formula & space group & system & functional & remark & result & experiment \\
\hline
Sn2Pb6Se5S3 & Pm & - & PET-OMat-S (machine-learned potential) & - & shear modulus (Hill average) 15.22 GPa; Young's modulus (Hill average) 40.30 GPa; highest zone-centre vibration of the computed cell 183.3 cm⁻¹ & - \\
CaCrO4 & I41/amd & (110) surface, 7.8 Å film & MS2 & doubtful: it includes the strain energy of another functional's geometry & surface energy 0.50 J/m² & - \\
W$_{3}$Mo$_{2}$(010) surface & Fmmm & 6.7 Å thick film & GGA-PBEsol & - & surface energy 3.45 J/m² & - \\
Hf$_{2}$N$_{2}$Se & P$\bar{3}$m1 & - & vdW-DF & - & theoretical band gap 0.67 eV & - \\
zinc-blende GaN(110) surface & - & 9.5 Å thick film & DFT-LDA & - & theoretical band gap 1.65 eV & bulk GaN (zincblende, F-43m): band gap 3.3 eV (0 K, direct) \\
beta-K$_{2}$CO$_{3}$ & - & neutral Cu interstitial, simulation box of 36 atoms & r²SCAN+D4 & - & net spin moment of the cell 1 μB & - \\
LiCrRu$_{2}$ & Fm$\bar{3}$m & - & GGA-PBE & - & density of states within about 0.2 eV of the Fermi level 0.820 states/eV per atom; mean Fermi velocity 3.454 10⁵ m/s & - \\
Ir$_{3}$Te$_{2}$Se$_{4}$ & Cm & - & PET-MAD-S 1.6 (machine-learned potential) & - & volume 21.1 Å³ per atom & - \\
Sn$_{3}$Ge$_{4}$Si$_{3}$ & Cm & neutral Si vacancy (next to 1 Ge and 3 Si), 30-atom cell, μ$_{i}$ = μ$_{i}$(pure element) & PET-OMat-S (machine-learned potential) & - & defect formation energy 0.87 eV & - \\
GeTiO4 & Cmmm & (100) surface, 9.7 Å film & GGA-PBE & - & theoretical band gap 1.02 eV & - \\
Mn$_{2}$AlB$_{2}$ MAB phase & - & Pb-for-Al substitution, 20% Pb-doped & GGA-PBEsol & - & density of states within about 0.4 eV of the Fermi level 0.630 states/eV per atom; spin polarisation near the Fermi level 10.36 %; net spin moment of the cell 4.027 μB; largest spin moment on one atom 0.410 μB & - \\
GeSiO4 & P21/c & - & GGA-PBE & - & volume 8.9 Å³ per atom & - \\
Mg$_{3}$Cd$_{5}$Hg$_{2}$S$_{2}$Se$_{8}$ & Pm & - & GGA-PBEsol & - & theoretical band gap 0.36 eV & - \\
Ta$_{2}$NbC$_{3}$(100) surface & C2/m & 20.0 Å thick film & GGA-PBEsol & - & density of states within about 0.2 eV of the Fermi level 0.281 states/eV per atom & - \\
Ga$_{3}$Al$_{4}$P$_{7}$ & R3m & Pb-for-Ga substitution (site 3 of 3), 1-in-9 replacement & DFT-LDA & - & theoretical widest gap near the Fermi level 0.918 eV; theoretical gap between filled and empty levels 0.000 eV & - \\
MgZnO$_{2}$ & R$\bar{3}$m & neutral O vacancy, 28-atom cell, μ$_{i}$ = μ$_{i}$(pure element) & GGA-PBEsol & - & defect formation energy 5.18 eV & - \\
Pd$_{3}$PtTe$_{4}$ & - & (10-10) film, thickness of about 7 Å, with substitution of the outermost Te by Se & GGA-PBEsol & - & work function 5.23 eV & - \\
CdHgBr$_{2}$I$_{2}$ & P$\bar{4}$m2 & S-for-I substitution, 1-in-8 replacement & MACE-MPA-0+D3(BJ) (machine-learned potential) & - & substitution energy 1.60 eV & - \\
NaNCO(11$\bar{2}$0) surface & R3m & 6.9 Å thick film & GGA-PBEsol & - & electron affinity 1.66 eV & - \\
Mg$_{2}$Ag & - & (001) film, thickness of about 10 Å, with substitution of the outermost Mg by Cd & GGA-PBEsol & - & work function 3.90 eV & - \\
LiAlO2 & P41212 & (001) surface, 4.7 Å film & GGA-PBEsol & - & electron affinity 2.58 eV & - \\
RuPt(11$\bar{2}$0) surface & P$\bar{6}$m2 & 6.8 Å thick film & GGA-PBEsol & - & density of states within about 0.2 eV of the Fermi level 1.494 states/eV per atom & - \\
InGaTe$_{2}$ & I222 & - & GGA-PBE & doubtful: the cell and its end members may not have kept one structure & energy of mixing from InTe and GaTe in the I4/mcm structure 7.255 meV/atom & - \\
W$_{2}$MoSi$_{6}$(100) surface & C2/m & 17.8 Å thick film & GGA-PBE & - & density of states within about 0.2 eV of the Fermi level 0.254 states/eV per atom & - \\